{"formula": "near-interface oxygen interstitial in a-HfO₂/ML-WS₂", "case": "0.1 Å into the monolayer WS2 from interface 1, bonded to 1 S at charge 0, bonded to 1 H + 1 Hf at charge -2", "xc": "TASK", "remark": "one site in one model; the defect moves or rebonds away from this site; its depth differs with its charge; the same calculation in HSE06 missed its lab check", "effective Hubbard correlation energy U of the defect at charge -1 [eV]": -1.89}
{"formula": "O interstitial near the amorphous HfO₂/amorphous InGa₃Zn₂O₈ interface", "case": "layer: amorphous HfO₂, distance from interface 2: 3.4 Å, bonded atoms: 2 Hf + 1 O (charge +2), 3 Hf (charge -2)", "xc": "TASK", "remark": "one site in one model; includes a wider rearrangement of the stack; the defect moves or rebonds away from this site; not converged with the cell's size; its depth differs with its charge; the same calculation in HSE06 missed its lab check", "effective Hubbard correlation energy U of the defect at charge 0 [eV]": 0.04}
{"formula": "single arsenic vacancy near the interface of fully strained Al₀.₂₅Ga₀.₇₅As on (001)-oriented GaAs", "case": "2.1 Å into Al₀.₂₅Ga₀.₇₅As from interface no. 1, site having 1 Al and 3 Ga atoms as bonding partners", "xc": "r2SCAN", "remark": "one site in one model; the same calculation in HSE06 missed its lab check", "effective Hubbard correlation energy U of the defect at charge +2 [eV]": -0.23, "effective Hubbard correlation energy U of the defect at charge +1 [eV]": 0.86}
{"formula": "interstitial H close to the interface of Al₂O₃ on the As-terminated (001) surface of GaAs", "case": "As-terminated lower (001) surface of GaAs adjoining Al₂O₃ (interface 2), 1.0 Å into GaAs, attached to 1 As when the charge is +1 and 1 As when it is -1", "xc": "HSE06", "remark": "one site in one model; this method missed its lab check", "effective Hubbard correlation energy U of the defect at charge 0 [eV]": -0.91}
{"formula": "SiO₂/4H-SiC(11̄00) interface with one nearby Si atom replaced by C", "case": "in 4H-SiC at 0.3 Å from interface 2, a (3C, 1O)-coordinated site", "xc": "TASK", "remark": "one site in one model; includes a wider rearrangement of the stack; the same calculation in HSE06 missed its lab check", "effective Hubbard correlation energy U of the defect at charge +1 [eV]": -0.63}
{"formula": "H interstitial near the amorphous La₂O₃/amorphous SiO₂ interface", "case": "depth of 3.5 Å in amorphous SiO₂ from interface 2, 1 O neighbor(s) in charge state +1, 1 Si neighbor(s) in charge state -1", "xc": "r2SCAN", "remark": "one site in one model; includes a wider rearrangement of the stack; its depth differs with its charge; the same calculation in HSE06 missed its lab check", "effective Hubbard correlation energy U of the defect at charge 0 [eV]": -2.86}
{"formula": "H interstitial close to the Si(110)/SiO₂ interface", "case": "depth of 3.0 Å in amorphous SiO₂ from interface 2, 1 O neighbor(s) in charge state +1, 1 Si neighbor(s) in charge state -1", "xc": "HSE06", "remark": "one site in one model; its rebonding leaves an atom further out short of a bond; the H stays a proton, with its electrons on the stack's own atoms; its depth differs with its charge; this method missed its lab check", "effective Hubbard correlation energy U of the defect at charge 0 [eV]": -0.38}
{"formula": "Zn on Si's site near the interface of amorphous SiO2 on amorphous InGaZnO4 (model 2)", "case": "1.9 Å into the amorphous SiO2 from interface 2, at a site bonded to 4 O", "xc": "r2SCAN", "remark": "one site in one model; includes a wider rearrangement of the stack; involves a charge at which the stack's own anions bond to each other; not converged with the cell's size; the same calculation in HSE06 missed its lab check", "effective Hubbard correlation energy U of the defect at charge -1 [eV]": 0.08}
{"formula": "Si_Ga near the a-Al₂O₃/a-InGaZnO₄ interface", "case": "a-InGaZnO₄ side, 0.3 Å from interface 2, site with 5 O nearest neighbors", "xc": "TASK", "remark": "one site in one model; involves a charge at which the stack's own anions bond to each other; not converged with the cell's size; an unsure charge correction; the same calculation in HSE06 missed its lab check", "effective Hubbard correlation energy U of the defect at charge +2 [eV]": -0.19}
{"formula": "Al_In near the a-Al₂O₃/a-In₃GaZn₂O₈ interface", "case": "a-Al₂O₃ side, 0.1 Å from interface 1, site with 5 O nearest neighbors", "xc": "HISS", "remark": "one site in one model; involves a charge at which the stack's own anions bond to each other; the same calculation in HSE06 missed its lab check", "effective Hubbard correlation energy U of the defect at charge +1 [eV]": -0.61}
{"formula": "Ga on As's site near the interface of Al2O3 on In0.5Ga0.5As(110)", "case": "3.1 Å into the In0.5Ga0.5As from interface 1, the upper (110) face of In0.5Ga0.5As against Al2O3, at a site bonded to 2 Ga + 2 In", "xc": "HISS", "remark": "one site in one model; the same calculation in HSE06 missed its lab check", "effective Hubbard correlation energy U of the defect at charge +1 [eV]": -0.29, "effective Hubbard correlation energy U of the defect at charge 0 [eV]": 0.91, "effective Hubbard correlation energy U of the defect at charge -1 [eV]": 0.01}
{"formula": "single aluminum vacancy near the interface of fully strained Al₀.₅Ga₀.₅N on (0001)-oriented GaN", "case": "6.0 Å deep in Al₀.₅Ga₀.₅N, from interface 2 (N-polar (0001̄) GaN against Al₀.₅Ga₀.₅N), 4-fold N coordinated", "xc": "HISS", "remark": "one site in one model; the defect moves or rebonds away from this site; not converged with the cell's size; a broken-symmetry spin state; the same calculation in HSE06 missed its lab check", "effective Hubbard correlation energy U of the defect at charge +2 [eV]": -0.86}
{"formula": "substitutional Al on the Si site near the interface of SiO₂ on the polar faces of Al₀.₂₅Ga₀.₇₅N", "case": "1.9 Å from the N-face Al₀.₂₅Ga₀.₇₅N (0001̄) interface (interface 2) into the amorphous SiO₂, bonded to 1 N + 3 O", "xc": "r2SCAN", "remark": "one site in one model; includes a wider rearrangement of the stack; involves a charge at which the stack's own anions bond to each other; the same calculation in HSE06 missed its lab check", "effective Hubbard correlation energy U of the defect at charge 0 [eV]": 0.54}
{"formula": "oxygen vacancy close to the interface between amorphous SiO₂ and (010) β-Ga₂O₃", "case": "0.9 Å from interface 1 on the β-Ga₂O₃ side, 3-fold Ga-coordinated site", "xc": "TASK", "remark": "one site in one model; the same calculation in HSE06 missed its lab check", "effective Hubbard correlation energy U of the defect at charge +1 [eV]": -0.32}
{"formula": "interstitial oxygen near the interfaces of a HfO₂/SiO₂ bilayer dielectric on Si(001)", "case": "0.9 Å into the amorphous HfO2 from interface 2, the first interface of SiO2 with HfO2, bonded to 1 Hf + 1 O + 1 Si at charge 0, bonded to 1 Hf + 2 Si at charge -2", "xc": "HISS", "remark": "one site in one model; includes a wider rearrangement of the stack; the defect moves or rebonds away from this site; not converged with the cell's size; its depth differs with its charge; the same calculation in HSE06 missed its lab check", "effective Hubbard correlation energy U of the defect at charge -1 [eV]": -1.15}
{"formula": "interstitial H near the interface of pseudomorphic In0.5Ga0.5P on GaAs(001)", "case": "5.3 Å into the In0.5Ga0.5P from interface 1, bonded to 1 P at charge +1, bonded to 1 Ga at charge -1", "xc": "HISS", "remark": "one site in one model; its depth differs with its charge; the same calculation in HSE06 missed its lab check", "effective Hubbard correlation energy U of the defect at charge 0 [eV]": -0.78}
{"formula": "near-interface oxygen interstitial in a-HfO₂/ML-MoS₂", "case": "0.0 Å into the monolayer MoS2 from interface 2, bonded to 1 Hf + 1 S at charge 0, bonded to 1 Hf + 1 S at charge -2", "xc": "HSE06+D3(BJ)", "remark": "one site in one model; includes a wider rearrangement of the stack; not converged with the cell's size; this method missed its lab check", "effective Hubbard correlation energy U of the defect at charge -1 [eV]": -0.09}
{"formula": "Nb on Hf's site near the interface of monoclinic HfO2(001) on amorphous SiO2", "case": "1.0 Å from interface 2 on the m-HfO₂ side, 7-fold O-coordinated site", "xc": "HISS", "remark": "one site in one model; the same calculation in HSE06 missed its lab check", "effective Hubbard correlation energy U of the defect at charge 0 [eV]": 1.20}
{"formula": "O interstitial near the amorphous Hf₀.₅Zr₀.₅O₂/amorphous SiO₂ interface", "case": "4.0 Å into amorphous Hf₀.₅Zr₀.₅O₂ from interface 1, bonded to 3 Hf + 1 O at charge +2 and to 1 Hf + 1 Si at charge -2", "xc": "TASK", "remark": "one site in one model; includes a wider rearrangement of the stack; the defect moves or rebonds away from this site; not converged with the cell's size; the same calculation in HSE06 missed its lab check", "effective Hubbard correlation energy U of the defect at charge +1 [eV]": -0.67}
{"formula": "Zn_Hf near the a-HfO₂/a-InGaZnO₄ interface", "case": "a-HfO₂ side, 2.6 Å from interface 2, site with 6 O nearest neighbors", "xc": "HISS", "remark": "one site in one model; includes a wider rearrangement of the stack; involves a charge at which the stack's own anions bond to each other; not converged with the cell's size; the same calculation in HSE06 missed its lab check", "effective Hubbard correlation energy U of the defect at charge +1 [eV]": 1.39, "effective Hubbard correlation energy U of the defect at charge 0 [eV]": 0.21}
{"formula": "single indium vacancy near the interface of fully strained In₀.₅Ga₀.₅As on (001)-oriented InP", "case": "2.2 Å from interface 1 on the In₀.₅Ga₀.₅As side, site with 4 As neighbors", "xc": "HSE06", "remark": "one site in one model; the defect moves or rebonds away from this site; not converged with the cell's size; a broken-symmetry spin state; this method missed its lab check", "effective Hubbard correlation energy U of the defect at charge 0 [eV]": -0.14, "effective Hubbard correlation energy U of the defect at charge -1 [eV]": -0.24}
{"formula": "Ga interstitial near the amorphous Al₂O₃/amorphous InGaZn₄O₇ interface", "case": "4.7 Å into the amorphous Al2O3 from interface 1, bonded to 5 O at charge +3, bonded to 1 Al + 2 O at charge +1", "xc": "HISS", "remark": "one site in one model; not converged with the cell's size; the same calculation in HSE06 missed its lab check", "effective Hubbard correlation energy U of the defect at charge +2 [eV]": -1.64}
{"formula": "V_W near the a-Al₂O₃/1L-WSe₂ interface", "case": "z = 3.2 Å into the ML WSe₂ from interface 2, site with 6 Se nearest neighbours", "xc": "HSE06+D3(BJ)", "remark": "one site in one model; the carrier is trapped on other atoms nearby; this method missed its lab check", "effective Hubbard correlation energy U of the defect at charge 0 [eV]": 0.63, "effective Hubbard correlation energy U of the defect at charge -1 [eV]": 0.52}
{"formula": "V_Si near the interface of SiO₂ on a strain-relaxed Si₀.₅Ge₀.₅(001) substrate", "case": "1.8 Å into the Si0.5Ge0.5 from interface 2, at a site bonded to 1 Ge + 1 O + 2 Si", "xc": "HISS", "remark": "one site in one model; not converged with the cell's size; the same calculation in HSE06 missed its lab check", "effective Hubbard correlation energy U of the defect at charge -1 [eV]": 0.62}